At the r²SCAN+rVV10 level, ordered AlAs0.5Sb0.5 (space group R3m, no. 160) (biaxially strained by +1% in the (0001) plane) shows an energy difference ΔE with respect to the unstrained lattice of 2.234 meV per atom and an avg. in-plane stress (+ = tension) of 1.375 GPa.
At the DFT (PBE) level, GaAgSr2O4 (space group P4/mmm, no. 123) (+4.5% shear deformation between [110] and [001]) shows an energy difference ΔE with respect to the unstrained lattice of 1.520 meV per atom and a shear stress of 0.714 GPa.
According to MACE-MPA-0 (machine-learned potential), PtPdSi2 (space group P21/m) (-2% biaxial strain in the (001) plane) has an energy difference ΔE with respect to the unstrained lattice of 8.939 meV per atom and an avg. in-plane stress (+ = tension) of -4.910 GPa.
According to rigid-ion Morse (force field), ordered Ge0.25Si0.75O2 (space group P3, no. 143) (biaxially strained by +2% in the (10-10) plane) has an energy difference ΔE with respect to the unstrained lattice of 8.118 meV per atom and an avg. in-plane stress (+ = tension) of 3.664 GPa.
At the MACE-MPA-0 (machine-learned potential) level, Cd3S2Se (space group P3m1) (-1% uniaxial strain along [0001]) shows an energy difference ΔE with respect to the unstrained lattice of 0.519 meV per atom and a uniaxial stress (+ tensile, − compressive) of -0.584 GPa.
According to MACE-MPA-0 (machine-learned potential), thorium hexaboride (space group Pm-3m, no. 221) (biaxially strained by -1.6% in the (001) plane) has an energy difference ΔE with respect to the unstrained lattice of 8.043 meV per atom and an avg. in-plane stress (+ = tension) of -8.497 GPa.
At the DFT (PBEsol) level, epsilon-tantalum nitride (space group P-62m, no. 189) (biaxially strained by +1% in the (0001) plane) shows an energy difference ΔE with respect to the unstrained lattice of 4.559 meV per atom and an avg. in-plane stress (+ = tension) of 6.610 GPa.
According to PET-OMat-S (machine-learned potential), PtHfSi2 (space group Pmc2_1, no. 26) (biaxially strained by -3.6% in the (010) plane) has an energy difference ΔE with respect to the unstrained lattice of 25.67 meV per atom and an avg. in-plane stress (+ = tension) of -7.231 GPa.